compound & symmetry & theory & result \\
\hline
TaIrPtZn & I-4m2 & BEEF-vdW & softest optical mode frequency at q = 0 (negative if unstable) 112.0 cm^-1 \\
Rb2Te5 & C2/m & r²SCAN & softest optical mode frequency at q = 0 (negative if unstable) 42.83 cm^-1; mean phonon thermal conductivity κ$_{ph}$ at a temperature of 300 K 0.596 W m-1 K-1; Tr(κ$_L$)/3 at 300 K with zero isotopic mass variance 0.600 W m-1 K-1 \\